Simulation summary

Calculations on Cm2TeS2 (space group P-3m1) with r2SCAN+rVV10 yield a formation energy of -2.05 eV/atom. With r2SCAN meta-GGA, we obtain for W3B2 (space group Immm, No. 71) a formation energy of -0.20 eV/atom. Calculations on MnCo2Ru (space group P4/mmm, No. 123) with r2SCAN meta-GGA yield a formation energy of 0.03 eV/atom. With r2SCAN+rVV10, we obtain for BaAg2Se2 (space group C2/c, No. 15) a formation energy of -0.99 eV/atom. Calculations on SrAu (space group Cmcm) with r2SCAN meta-GGA yield a formation energy of -0.82 eV/atom. With r2SCAN meta-GGA, we obtain for Ca6Au5Ge (space group Cmmm, No. 65) a formation energy of -0.79 eV/atom. With r2SCAN+rVV10, we obtain for C16H12N4S2 (space group P-1, No. 2) a formation energy of -0.01 eV/atom. With r2SCAN+rVV10, we obtain for Cs2TmLuS4 (space group P-3m1) a formation energy of -2.15 eV/atom. Calculations on Y3IrIn3Si2 (space group P-62m) with r2SCAN meta-GGA yield a formation energy of -0.77 eV/atom. Calculations on Fr2RbPuCl6 (space group Fm-3m) with r2SCAN+U yield a formation energy of -2.34 eV/atom. Calculations on Sn3Sb2Se (space group P21/c, No. 14) with r2SCAN+rVV10 yield a formation energy of -0.13 eV/atom. Calculations on CaAgZn2Ga2 (space group P-3m1) with r2SCAN meta-GGA yield a formation energy of -0.25 eV/atom. Calculations on Ca2Mg(AsO4)2·2H2O (space group P21/c) with r2SCAN meta-GGA yield a formation energy of -2.01 eV/atom. With r2SCAN meta-GGA, we obtain for MgZr(PO4)2·4H2O (space group P-1, No. 2) a formation energy of -2.01 eV/atom. With r2SCAN+rVV10, we obtain for La2MgZnTe5 (space group Cmc21) a formation energy of -1.37 eV/atom. Calculations on BiCuPtSe3 (space group P212121) with r2SCAN meta-GGA yield a formation energy of -0.38 eV/atom. With r2SCAN meta-GGA, we obtain for Y6SbAs3P2 (space group C2/m) a formation energy of -1.74 eV/atom. With r2SCAN meta-GGA, we obtain for Ba8IrPt2Au (space group Cmmm, No. 65) a formation energy of -0.57 eV/atom. With r2SCAN+rVV10, we obtain for Ba3TeS2 (space group Immm) a formation energy of -2.29 eV/atom. With r2SCAN+U+rVV10, we obtain for KTiI3 (space group P1, No. 1) a formation energy of -1.27 eV/atom. With r2SCAN+rVV10, we obtain for La4PtSe3 (space group Cmmm, No. 65) a formation energy of -1.99 eV/atom. Calculations on Na4BaP2 (space group R-3m) with r2SCAN+rVV10 yield a formation energy of -0.67 eV/atom. With r2SCAN+rVV10, we obtain for C6H10N4O4 (space group P-1, No. 2) a formation energy of -0.36 eV/atom. Calculations on Y3Bi2As (space group P-3m1) with r2SCAN+rVV10 yield a formation energy of -1.34 eV/atom.